{"compound": "monoclinic Cu₂Al₂Te₃Se", "space_group": "C2", "method": "DD-RSH-CAM with spin-orbit coupling", "calculated electronic band gap [eV]": 2.3}
{"compound": "rhombohedral NaCaAt₃", "space_group": "R3c", "method": "r²SCAN", "average volume per atom [Å3/atom]": 43}
{"compound": "rhombohedral Bi₂Te₃", "system": "temperature: 300, bands: hse06, carriers: electrons, doping: 19", "method": "AMSET without the carriers' screening of phonons (r2SCAN's bands fitted to HSE06's, with spin-orbit coupling)", "Fröhlich scattering fraction for electrons in the impurity-free crystal at 300 K [%]": 92, "polar optical phonon scattering rate of electrons in the pure crystal at 300 K [per ps]": 33.6, "thermoelectric power from AMSET for 10¹⁹ electrons/cm³ at 300 K [uV/K]": -177}
{"compound": "NbMn2P12", "space_group": "C2/c", "method": "PBEsol+U, on the structure from r2SCAN+U, of the electrons alone, at long wavelengths", "birefringence": 0.298, "refractive index": 4.457}
{"compound": "cubic GeO₂", "space_group": "Pa3̄", "system": "temperature: 300, bands: hse06, carriers: electrons, doping: 19", "method": "strained cells' stresses (r2SCAN)", "longitudinal modulus used as AMSET input [GPa]": 509}
{"compound": "cubic Fe₂Pd", "space_group": "Fd3̄m", "method": "r²SCAN", "crystal density [g/cm^3]": 9.25, "ΔE vs. competing phases [meV per atom]": 73, "E_coh [eV atom⁻¹]": 4.49, "D(EF) [per eV per atom]": 0.48}
{"compound": "hexagonal Pt₂B", "space_group": "P6₃/mmc", "method": "r²SCAN", "average volume per atom [Å3/atom]": 13}
{"compound": "orthorhombic CuSbSe", "space_group": "Pbcn", "method": "r2SCAN+rVV10", "compression modulus [GPa]": 60}